Computed values

compound & symmetry & system & method & remark & result \\
\hline
reaction Mo(N(CH3)2)3(NH3)* → Mo(N(CH3)2)2(NH3)* + N(CH3)2* on Mo/N-terminated β-Mo2N(001) & - & - & RPBE//rev-vdW-DF2 & - & activation energy from the adsorbed reactant 0.13 eV \\
diamond (C) & - & H$_\text{i}$-Si$_\text{C}$ pair, minimum-energy configuration at every charge state & DD-r²SCAN & - & P$_{min}$ (q = +1, E$_F$ at VBM), lowest principal value of the elastic dipole tensor P$_{ij}$ (P > 0 for expansion) 30.9 eV; elastic dipole tensor, middle principal component, q = +1, E$_F$ at VBM, positive if the defect expands the lattice 31.5 eV; most positive principal value of the elastic dipole tensor for charge state +1, Fermi level pinned at the VBM (positive for an expansive defect) 51.5 eV \\
surface reaction CH$_3$CH$_2$CHC_ads → CH$_2$CH$_2$CHC_ads + H_ads on single-crystal Ru(0001) & - & - & r²SCAN+rVV10//rev-vdW-DF2 & the same calculation in rev-vdW-DF2 missed its lab check & activation energy from the adsorbed reactant 0.64 eV \\
the gas-phase reaction Hf(CH3O)(MeCp)2(CH3) + Si(NH2)4 → Hf(MeCp)2(CH3)(NH2) + Si(NH2)3(OCH3) & - & second reactant: a molecular model of an amino group; surface modeled: silicon nitride & ωB97X-D3(BJ) & - & ΔS$_{rxn}$ at 298 K and 1 bar 24.4 J/(mol K); vibrational zero-point term in Δ$_r$H -1.3 kJ mol⁻¹ \\
surface-bound HCHO on aluminum-terminated θ-CuAl$_2$(001) & - & - & optB88-vdW//rev-vdW-DF2 & the same calculation in rev-vdW-DF2 missed its lab check on binding energies & G$_{ads}$ (harmonic), 10 Pa, 200 °C -1.29 eV; G$_{ads}$ (harmonic), 10 Pa, 300 °C -1.02 eV; G$_{ads}$ (harmonic), 10 Pa, 400 °C -0.76 eV \\
bcc W(110) with an ordered adlayer of one O atom per primitive surface cell & - & single primitive cell in the surface plane, no lateral supercell & LAK + Boltzmann transport & the same calculation in r2SCAN missed its lab check; the layer's order was imposed; the layer has no moiré or disorder to scatter from & 1 - p (0 for a specular surface) 0.059; direction-averaged (ρ − ρ$_{bulk}$)·d per surface of a thick film 0.95 μΩ cm nm; surface-scattering contribution to the resistivity–thickness product per surface, thick-film limit, current along [001] 1.19 μΩ cm nm; surface-scattering contribution to the resistivity–thickness product per surface, thick-film limit, current along [1-10] 0.72 μΩ cm nm \\
amorphous In$_2$O$_3$ & - & In atom (bonded to 6 O; 2.79 Å from the defect) at interstitial H (charge +1; as a hydroxyl; nearest metals In at 2.6 Å, In at 2.7 Å, In at 2.8 Å, In at 2.9 Å and In at 3.1 Å) & HSE06 on r²SCAN geometries & such values missed their lab check, which had only other elements; a learned potential made the glass & ¹¹⁵In quadrupolar coupling constant C_Q 268 MHz \\
low-density amorphous InGaZnO$_4$ (4.75 g/cm³) & - & O atom (bonded to 1 In and 2 Zn; 2.32 Å from the defect) at interstitial H (charge +1; as a hydroxyl; nearest metals Zn at 2.4 Å, Ga at 2.5 Å, Zn at 2.7 Å, Zn at 3.3 Å and Zn at 3.3 Å) & DFT (r2SCAN) & not checked against measurements; a learned potential made the glass; includes a lasting rearrangement of the glass; without the cell's charged background, about 0.2 eV higher per unit of positive charge; with the core hole its sign may differ & initial-state ΔBE(O 1s) vs. the O mean in the defect-free film -0.32 eV; initial-state O 1s core-level shift (CLS) from the same atom's binding energy in the pristine structure 0.62 eV \\
adsorbed SiBrCl$_3$ on Si-terminated TaSi$_2$(10-12) & - & - & optB88-vdW//rev-vdW-DF2 & the same calculation in rev-vdW-DF2 missed its lab check on binding energies & G$_{ads}$ (harmonic), 10 Pa, 200 °C 0.70 eV; G$_{ads}$ (harmonic), 10 Pa, 300 °C 0.95 eV; G$_{ads}$ (harmonic), 10 Pa, 400 °C 1.19 eV \\
the gas-phase dissociative ionization e⁻ + ScCl2(NCO) → ScCl2 + NCO⁺ + 2 e⁻ & - & - & PBE0-D3(BJ)//ωB97X-D3(BJ) & not checked against measurements & thermodynamic threshold (T = 0 K) 16.98 eV \\
SnO2 (P42/mnm) with Hf on 2.08% of the Sn sites (5.7×10²⁰ cm⁻³) & - & periodic array of neutral dopants, at the undoped r2SCAN lattice, no spin-orbit coupling & TASK on r²SCAN geometries & not checked against measurements & ΔE$_V$ on doping (host-core aligned) -0.001 eV; spectral weight retained by the valence band edge 100 %; Hf contribution to the valence band maximum 0.0 %; doping-induced conduction band edge shift (aligned at the host cores) 0.079 eV; unfolded spectral weight of the conduction band minimum 98 %; atom-projected weight of Hf at the conduction band edge E$_C$ 0.4 % \\
parallel bilayer of H-MoTe2 midway between AbA BcB and AbA CaC stacking & - & ε$_{xx}$ = ε$_{yy}$ = +4%, atomic planes listed from the bottom, A/B/C for anions and a/b/c for cations & rev-vdW-DF2 & not checked against measurements; sensitive to the choice of valence shells & ΔE$_{tot}$ w.r.t. AbA BcB stacking 27.78 meV per unit cell; interlayer spacing d (between the facing atomic planes) 3.494 Å \\
wurtzite GaN & - & Cd$_\text{Ga}$, net magnetization 1 μB (q = 0), 0 μB (q = -1) & DD-r²SCAN & from an extrapolated curve; such barriers missed their lab check, and real ones can be far lower & classical hole capture barrier at charge -1 from the configuration coordinate diagram 0.10 eV; hole capture barrier from Marcus theory (initial charge state -1) 0.05 eV \\
rock salt Al0.83Sc0.17N with Y on 16.7% of the cation sites & - & stress-free, one quasi-random Al32Sc8Y8N48 cell & r²SCAN+rVV10 & - & mean q$_B$(Al) 2.51 e; mean q$_B$(Sc) 1.89 e; mean q$_B$(Y) 1.97 e; mean q$_B$(N) -2.32 e \\
carbon-doped oxide (SiCOH) with two CH3 for every three Si (amorphous Si$_{27}$C$_{18}$O$_{45}$H$_{54}$ model) & - & reaction Si-CH3 + CH3OH → Si-OCH3 + CH4 of one molecule with one Si-CH3 bond, at one 1.84 Å bond picked for a low transition state and for a low product, with the attacked Si bonded to 3 O and 1 C, and the leaving C to 3 H and 1 Si at angles of 109°, 112° and 112° to the bond & PBE0-D3(BJ) on r²SCAN+rVV10 geometries & the glass is a bond-switching model & computed electronic gap of the cell at k = 0 before the gas molecule enters 7.97 eV; computed supercell band gap at Γ with the unreacted molecule nearby 6.78 eV; computed electronic gap of the cell at k = 0 in the transition state (TS) 6.73 eV; computed HOMO–LUMO gap of the product cell at Γ 7.71 eV \\
gaseous SiH2(NCMe) & - & name: (acetonitrile)dihydridosilicon & ωB97M-V//ωB97X-D3(BJ) & - & Si-centred 3p character of the orbital holding the additional electron in the fragmented anion 98 %; spatial extent (rms radius) of the excess-electron orbital in the fragmented anion 2.0 Å \\
amorphous 1:3:6 indium-gallium-zinc oxide & - & O atom (neighbours Ga at 1.85 Å (which has 4 O), Zn at 1.89 Å (2 O), Zn at 1.90 Å (4 O); 3.25 Å from the defect) at an O vacancy holding one H (charge 0; as H on metal; the missing O was bonded to 1 Ga and 3 Zn; nearest metals Zn at 1.6 Å, Zn at 1.7 Å, Zn at 1.8 Å, Zn at 3.5 Å and Zn at 3.5 Å) & LAK on r²SCAN geometries & not checked against measurements; a learned potential made the glass; this form is never the stable one in HSE06 & isotropic ¹⁷O hyperfine constant a$_{iso}$ -52.7 MHz; principal ¹⁷O hyperfine coupling constant of smallest magnitude -43.4 MHz; ¹⁷O hyperfine principal value (intermediate in magnitude) -43.7 MHz; principal value of A(¹⁷O) with the largest magnitude -70.9 MHz \\
the aqueous oxidation of the Si-Sn bond of SiF3-SnH3 (a cluster model of SiGeSn) by HO2⁻ & - & 3 further explicit waters, etchant at 1 mol/L, multistep oxidation & LC-ωPBE-D3(BJ)/SMD//B3LYP-D4 & this method missed its lab check; B3LYP-D4 and ωB97M-V disagree, so the saddle may be misplaced & Gibbs energy of activation at 25 °C taken as the largest increase from the reactants or any preceding minimum on or off the reaction path 66.1 kJ mol⁻¹; log10 of the Eyring rate constant per bond (s⁻¹) at 25 °C and 1 M etchant 1.2 \\
reaction Ni(cyclo[CCHCHCHCH])(Cp)* → Ni(Cp)* + cyclo[CCHCHCHCH]* on Ni(111) & - & - & harmonic transition-state theory on rev-vdW-DF2 & this method missed its lab check on barriers; no saddle, and the path may rise further & log10 k$_{fwd}$ (s⁻¹) at 200 °C 4.6; log10 k$_{fwd}$ (s⁻¹) at 300 °C 6.0; log10 k$_{fwd}$ (s⁻¹) at 400 °C 7.0; log10 of the reverse reaction rate per site in s⁻¹ at unit coverages and 300 °C 11.7 \\
wurtzite GaN with 16.7% Y on the cation sublattice & - & zero stress, one Ga$_{40}$Y$_8$N$_{48}$ special quasirandom structure (SQS) & DFT (LDA) & not checked against measurements & unit-cell dimension a 3.257 Å; unit-cell parameter c 5.204 Å \\
amorphous SiO2 with 4.1 OH per nm² & - & pentakis(dimethylamido)tantalum adsorbed on a full inhibitor layer of bis(dimethylamino)dimethylsilane (bound by SiMe2(NMe2)2 + H* → SiC4H12N* + C2H7N; 2.1 per nm²), 1.45 nm² cell & optB88-vdW//r²SCAN+rVV10 & not checked against measurements; one patch of a glass that a learned potential made; the slab has a lower form & adsorption energy for molecular (undissociated) adsorption, negative if favourable -1.15 eV \\
alpha-Al$_2$O$_3$ & R-3c & N$_\text{O}$-N$_\text{O}$ pair, charge -1, spin 1/2, about C1 symmetry, nucleus: Al with 5 O at 1.87 to 1.98 Å and 1 N at 1.99 Å, 4.58 Å from the atom with the most spin & PBEsol on HSE06 geometries & - & ²⁷Al quadrupolar coupling constant -2.18 MHz; Voronoi spin population of the atom 0.031 electrons \\
wurtzite AlN with Si on 6.25% of the cation sites and compensating vacancies on 2.08% of the cation sites & - & (0001) film at -3% biaxial strain, one quasi-random Al44Si3N48 cell & DFT (r2SCAN) & the same calculation in r2SCAN+rVV10 missed its lab check & square of the thickness-mode electromechanical coupling factor k$_t$ 2.7 % \\
Rh adatom on free-standing N-doped monovacancy graphene, with the 3 atoms around the C vacancy replaced by N & - & saddle-point geometry for through-sheet diffusion & r²SCAN+rVV10 & - & out-of-plane distance from the centre plane of the sheet 0.84 Å; Bader charge on the Rh atom 0.78 e; local magnetic moment on the Rh atom from Hirshfeld partitioning 0.00 μB; total spin moment M$_{tot}$ 0 μB; r$_{min}$(Rh–N) 1.80 Å; r$_{min}$(Rh–C) 2.29 Å \\